Calculated properties

crystal & symmetry & functional & G_Hill [GPa] & Young's modulus (Voigt–Reuss–Hill average) [GPa] & elastic stiffness constant C11 [GPa] & elastic stiffness constant C12 [GPa] & elastic stiffness constant C13 [GPa] & elastic stiffness constant C33 [GPa] \\
\hline
CuIrNiAl & R3m & SevenNet-l3i5 (machine-learned potential) & 32.54 & 92.49 & 322.0 & 193.9 & 113.0 & 293.4 \\